Computed values

formula	symmetry	system	theory	remark	result
monoclinic (P21/c) Hf0.75Zr0.25O2	-	stress-free, one quasi-random Hf24Zr8O64 cell	r2SCAN+rVV10	-	mean static permittivity (at fixed strain) 17.9; lowest principal static permittivity (at fixed strain) 14.6; middle principal static permittivity (at fixed strain) 18.6; highest principal static permittivity (at fixed strain) 20.4
one Zn atom on free-standing monolayer h-BN with a 21.8° tilt boundary of pentagons and heptagons, with B-B bonds	-	-	HSE06+rVV10 on r2SCAN+rVV10 geometries	not checked against measurements	barrier to pass through the sheet from where it lands (from above) 5.14 eV; barrier to pass through the sheet from where it lands (from below) 5.14 eV
O vacancy close to the Si(111)/SiO2 interface	-	at a depth of 5.6 Å in amorphous SiO2 from interface 2, 2-fold coordinated by Si	DFT-HSE06	one site in one model	net spin moment (charge state +2) 0.00 μB; shortest distance across the vacancy, Si-Si (charge state +2) 4.66 Å
wurtzite GaN with Mg on 16.7% of the cation sites and Nb on 8.33% of the cation sites	-	stress-free, one quasi-random Ga36Mg8Nb4N48 cell, uniform polarization reversal through the layered hexagonal structure	DFT (LDA)	not checked against measurements	switching barrier 302.4 meV per formula unit; energy of the reversed state relative to the start, with the dopants left in place 4.5 meV per formula unit; spontaneous polarization (half the charge switched along c) 131.0 μC/cm²
interstitial H near the interface of amorphous HfO2 on amorphous Al2O3	-	0.3 Å into the amorphous Al2O3 from interface 2, bonded to 1 O at charge +1, bonded to 2 Hf at charge -1	DFT-HSE06	one site in one model; not converged with the cell's size; its depth differs with its charge; this method missed its lab check	effective correlation energy U (charge 0) -3.83 eV
amorphous InGaZnO4	-	reaction In-O + H2O → In-OH + H-O of one molecule with one In-O bond, at one 2.19 Å bond picked as typical, with the attacked In bonded to 6 O, and the leaving O to 4 In at angles of 108°, 112° and 139° to the bond, in the product	r2SCAN+rVV10	a learned potential made the glass; other bonds change too; the attacked bond doesn't fully break	distance from the attacked In to the leaving O 2.38 Å; distance from the attacked In to the molecule's O 2.19 Å; distance from the molecule's O to the transferred H 2.50 Å; distance from the leaving O to the transferred H 1.00 Å
Al2Ti	Cmmm	complex of one Ti atom on an Al site and one Al vacancy, cell chosen so that a < b	DFT-PBEsol	the same calculation in r2SCAN missed its lab check on diffusion in compounds	effective formation energy (stoichiometric crystal at 300 °C) 2.73 eV
Ti(0001) substrate with a pseudomorphic Ta coating	-	-	rev-vdW-DF2	the same calculation in r2SCAN+rVV10 missed its lab check on wetting; the slab's magnetism may be an artefact; a layer relaxed to another structure in this method	energy per atom to add monolayer 3 from the unstrained bulk metal 0.12 eV
h-BN-like Al0.83Sc0.17N with 2.08% Y substitution on the cation sublattice, layers constrained to be planar	-	zero pressure, one Al39Sc8YN48 SQS	DFT-PBEsol	the same calculation in HSE06 missed its lab check	computed band gap (counting any defect levels) 2.14 eV
otherwise bare Ge(001)-(2×1) strained −3.0% in plane	-	reaction BH2* → BH* + H* (decomposition of an adsorbed fragment; the group's H moves to a surface Ge atom that is two bonds from its site, and its B atom bonds to a surface Ge atom that is bonded to its site) at the two atoms of one dimer (Ge-BH2 and Ge-H), surface supercell of 2.41 nm²	HSE06-D3(BJ)//r2SCAN+rVV10	r2SCAN+rVV10 missed its lab check on barriers; the surface rearranged as it relaxed	activation barrier 1.76 eV; reverse barrier 1.11 eV
(CH3)3CN* on Cl-precovered Mo(110), 7.1 Cl nm⁻²	-	A = 1.12 nm²	r2SCAN+rVV10//rev-vdW-DF2	the same calculation in rev-vdW-DF2 missed its lab check on clean surfaces	formation energy (against CH4(g), NH3(g) and H2(g)) 2.09 eV; change in adsorption energy from the clean surface (positive if weaker) 1.21 eV
bare Cu(111)	-	band of the in-plane vibration of H bonded to three Cu (2 modes per cell) at the reacting site after the step EtSH → SEt* + H* (EtSH dissociates at a bond to H), 0.9 nm² cell	DFT-PBEsol	not checked against measurements; the product may have lower forms	infrared intensity (per cell, field normal to the surface) 0.2 km/mol